MgZn3Se4 [Pmn21] was studied in AMSET (on r2SCAN's bands), where its electron mobility μn in the solar cell equals 316.1 cm²/(V s) and its μh in the photovoltaic cell equals 20.5 cm²/(V s). TaNbS4 [Pmma] was studied in r2SCAN+rVV10, where its total magnetic moment per atom equals 0.00 μ_B/atom. Mg₃ZnO₄ [P6̄m2] was studied in r²SCAN, where its cell volume per atom equals 11.1 Å3/atom. TmPtScO₅ [P3m1] was studied in r²SCAN, where its ρ equals 8.55 g/cm³ and its formation energy ΔEcp relative to the most competing phases equals 69 meV atom⁻¹.